At the GFN1-xTB (tight binding) level, In substituting for Mo (site 2 of 2) in Mo2Si5C7 (R3m) (12.5% In) shows a D(E) averaged from about 0.4 eV below to about 0.4 eV above E$_F$ of 0.274 states/eV per atom.
According to GGA-PBEsol, V$_3$Se$_3$S (Cm) (remark: doubtful: it relaxed to a cell whose proportions differ from the given one's by over 8%) has a D(E) averaged from about 0.4 eV below to about 0.4 eV above E$_F$ of 0.584 states/eV per atom, a spin polarisation of the electronic states near the Fermi level of 14.23 %, a largest single-site spin moment (m$_{max}$) of 1.389 μB and an enthalpy of mixing ΔH$_{mix}$ from the C2/m end members V$_3$Se$_4$ and V$_3$S$_4$ of -14.04 meV atom⁻¹.
According to GGA-PBEsol, SrPdIn (P$\bar{6}$m2) has a D(E) averaged from about 0.4 eV below to about 0.4 eV above E$_F$ of 0.631 states/eV per atom.
At the r²SCAN level, a neutral Sb-site vacancy (V$_\text{Sb}$) (next to 2 Al and 4 In) in In$_3$AlSb$_4$ (P$\bar{1}$) (simulation box of 32 atoms) shows a D(E) averaged from about 0.4 eV below to about 0.4 eV above E$_F$ of 0.469 states/eV per atom.
At the GGA-PBEsol level, neutral antisite Al on the Cu sublattice (Al$_\text{Cu}$) in LaCu$_2$Al$_3$ (P6/mmm) (simulation box of 72 atoms) shows a D(E) averaged from about 0.4 eV below to about 0.4 eV above E$_F$ of 0.322 states/eV per atom.
According to HSE, neutral antisite P on the Se sublattice (P$_\text{Se}$) in Ti$_4$C$_2$PSe (P$\bar{6}$m2) (simulation box of 32 atoms) has a D(E) averaged from about 0.4 eV below to about 0.4 eV above E$_F$ of 0.345 states/eV per atom.
According to r²SCAN, Sr$_2$RuPt$_3$Ge$_4$ (P$\bar{4}$m2) has a D(E) averaged from about 0.4 eV below to about 0.4 eV above E$_F$ of 0.398 states/eV per atom.
At the vdW-DF2 level, Nb at the Ta position (Nb$_\text{Ta}$) in TaW$_2$Mo (P4/mmm) (1 in every 8 substituted) shows a D(E) averaged from about 0.4 eV below to about 0.4 eV above E$_F$ of 0.452 states/eV per atom.
According to GGA-PBEsol, In at the Rh position (In$_\text{Rh}$) in BaSr$_2$RhO$_5$ (Immm) (1 in every 4 substituted) has a D(E) averaged from about 0.4 eV below to about 0.4 eV above E$_F$ of 0.365 states/eV per atom, a spin polarisation of the electronic states near the Fermi level of -36.97 %, a total spin magnetic moment of the cell of 3.625 μB and a largest single-site spin moment (m$_{max}$) of 0.813 μB.
According to r²SCAN, TiNb$_2$WAl$_{12}$ (Cmm2) has a D(E) averaged from about 0.4 eV below to about 0.4 eV above E$_F$ of 0.188 states/eV per atom.
At the GGA-PBEsol level, Zn at the Co position (Zn$_\text{Co}$) in HfIrCoIn (F$\bar{4}$3m) (1 in every 8 substituted) (remark: doubtful) shows a D(E) averaged from about 0.4 eV below to about 0.4 eV above E$_F$ of 0.463 states/eV per atom, a spin polarisation of the electronic states near the Fermi level of 12.12 %, a total spin magnetic moment of the cell of 6.11 μB and a largest single-site spin moment (m$_{max}$) of 1.091 μB.
According to HSE, Ta$_4$NbGe$_3$ (I4/mcm) has a D(E) averaged from about 0.4 eV below to about 0.4 eV above E$_F$ of 0.396 states/eV per atom.
At the OFR2 level, Sc$_8$ZnPt$_{15}$ (C2) shows a D(E) averaged from about 0.4 eV below to about 0.4 eV above E$_F$ of 0.274 states/eV per atom.
According to r2SCAN+D3(BJ)-ATM, neutral antisite Mg on the Ag sublattice (Mg$_\text{Ag}$) (site 1 of 3) in Sr$_2$MgAg$_4$Ga$_3$ (P$\bar{4}$m2) (simulation box of 30 atoms) has a D(E) averaged from about 0.4 eV below to about 0.4 eV above E$_F$ of 0.486 states/eV per atom.
At the GGA-PBEsol level, a neutral N-site vacancy (V$_\text{N}$) (next to 2 Al and 2 Ga) in Ga$_3$AlN$_2$As$_2$ (Pm) (simulation box of 32 atoms) shows a D(E) averaged from about 0.4 eV below to about 0.4 eV above E$_F$ of 0.170 states/eV per atom.
According to GGA-PBEsol, HfZrAu$_2$Ge$_4$ (P4mm) has a D(E) averaged from about 0.4 eV below to about 0.4 eV above E$_F$ of 0.425 states/eV per atom.
According to rMS-RPBEl, Ta at the Y position (Ta$_\text{Y}$) in ThSi2-type YSi$_2$ (1 in every 10 substituted) has a D(E) averaged from about 0.4 eV below to about 0.4 eV above E$_F$ of 0.410 states/eV per atom.
According to GGA-PBEsol, a neutral O interstitial (O$_\text{i}$) in Sr$_2$TiGaO$_6$ (Fm$\bar{3}$m) (simulation box of 30 atoms) (remark: doubtful: the average over energy may be far from the value at the Fermi level itself, and can even change the other way) has a D(E) averaged from about 0.4 eV below to about 0.4 eV above E$_F$ of 0.366 states/eV per atom.
At the vdW-DF-C09 level, Pd$_7$SeTe$_8$ (Cm) (widely separated impurity pair) shows a D(E) averaged from about 0.4 eV below to about 0.4 eV above E$_F$ of 0.552 states/eV per atom.
At the r²SCAN level, Ti$_3$In (Cmcm) shows a D(E) averaged from about 0.4 eV below to about 0.4 eV above E$_F$ of 1.128 states/eV per atom.
At the r²SCAN level, Ta$_8$Ru (I4/mmm) shows a D(E) averaged from about 0.4 eV below to about 0.4 eV above E$_F$ of 0.925 states/eV per atom.
According to GGA-PBEsol, Si at the Ge position (Si$_\text{Ge}$) in Sc$_2$CoAl$_4$Ge$_2$ (I4/mmm) (1 in every 8 substituted) has a D(E) averaged from about 0.4 eV below to about 0.4 eV above E$_F$ of 0.314 states/eV per atom.
According to r2SCAN+SOC, a neutral Zr vacancy in Zr2AuAg (P4/mmm) (32-atom cell) has a D(E) averaged from about 0.4 eV below to about 0.4 eV above E$_F$ of 1.008 states/eV per atom.
At the r²SCAN level, B at the C position (B$_\text{C}$) in Mg$_2$Ti$_4$CN (P$\bar{3}$m1) (1 in every 4 substituted) shows a D(E) averaged from about 0.4 eV below to about 0.4 eV above E$_F$ of 0.666 states/eV per atom.
At the r²SCAN level, C substituting for N (next to 5 Ti and 1 Zr) in HfZr3Ti4N4 (Pm) (1 in 8) shows a D(E) averaged from about 0.4 eV below to about 0.4 eV above E$_F$ of 0.475 states/eV per atom.
At the rVV10 level, Pb at the Al position (Pb$_\text{Al}$) in Al$_2$C (P6$_3$/mmc) (1 in every 36 substituted) shows a D(E) averaged from about 0.4 eV below to about 0.4 eV above E$_F$ of 0.120 states/eV per atom.
According to r2SCAN+rVV10, Mn at the Pb position (Mn$_\text{Pb}$) in PbO$_2$ (Pnma) (1 in every 8 substituted) has a D(E) averaged from about 0.4 eV below to about 0.4 eV above E$_F$ of 0.117 states/eV per atom, a spin polarisation of the electronic states near the Fermi level of 70.08 %, a total spin magnetic moment of the cell of 2.953 μB and a largest single-site spin moment (m$_{max}$) of 2.516 μB.
According to GGA-PBEsol, Pd$_4$PtAg$_3$ (Pm) has a D(E) averaged from about 0.4 eV below to about 0.4 eV above E$_F$ of 0.870 states/eV per atom and an enthalpy of mixing ΔH$_{mix}$ from the Amm2 end members Pt$_5$Ag$_3$ and Pd$_5$Ag$_3$ of -3.357 meV atom⁻¹.
At the HSE12s level, La$_6$SbBi$_5$ (C2/m) shows a D(E) averaged from about 0.4 eV below to about 0.4 eV above E$_F$ of 0.112 states/eV per atom.
At the HSE12s level, Cd at the Al position (Cd$_\text{Al}$) in Y$_3$Zn$_9$Al$_2$ (C2/m) (1 in every 4 substituted) shows a D(E) averaged from about 0.4 eV below to about 0.4 eV above E$_F$ of 0.388 states/eV per atom.
According to GGA-PBEsol, Sc$_2$ZrCo$_3$ (P4/mmm) has a D(E) averaged from about 0.4 eV below to about 0.4 eV above E$_F$ of 0.657 states/eV per atom, a spin polarisation of the electronic states near the Fermi level of 11.07 % and a largest single-site spin moment (m$_{max}$) of 0.561 μB.
At the r2SCAN+SOC level, a neutral Te-site vacancy (V$_\text{Te}$) (site 1 of 5) in Pt$_5$S$_2$Se$_3$Te$_5$ (P3m1) (simulation box of 60 atoms) shows a D(E) averaged from about 0.4 eV below to about 0.4 eV above E$_F$ of 0.288 states/eV per atom.